Simulation summary

- VCuPd2 (F222, orthorhombic): MACE-MPA-0 (machine-learned potential) (remark: doubtful: the cell and its end members may not have kept one structure) energy of mixing from VPd3 and VCu3 in the I4/mmm structure -37.45 meV/atom